Simulation summary

We ran PBEsol on HSE06 geometries on a copper-for-zinc substitution ($\mathrm{Cu_{Zn}}$) in zinc(II) oxide (ZnO) (charge 0, spin 1/2, about Cs symmetry, nucleus: Zn with 4 O at 1.97 Å, 3.23 Å from the atom with the most spin) (remark: not a gapped ground state in this method; its structure isn't quite that of the measured centre) and found that its ⁶⁷Zn electric quadrupole coupling e²qQ/h is 1.88 MHz and its spin-up minus spin-down electron count in the atom's Voronoi cell is 0.005 electrons. When the indium vacancy ($\mathrm{V_{In}}$) in indium gallium zinc oxide (InGaZnO$_4$) (P2/m, no. 10) (Ga and Zn ordered in rows, charge -1, spin 1, on the In site with 6 O at a mean 2.19 Å, about C2h symmetry, nucleus: Zn with 5 O at 1.96 to 2.21 Å, 2.02 Å from the atom with the most spin, mean of 2 alike) is calculated with r2SCAN on HSE06 geometries (remark: this charge is never the stable one), the ⁶⁷Zn electric quadrupole coupling e²qQ/h is -10.7 MHz and the spin-up minus spin-down electron count in the atom's Voronoi cell is 0.023 electrons.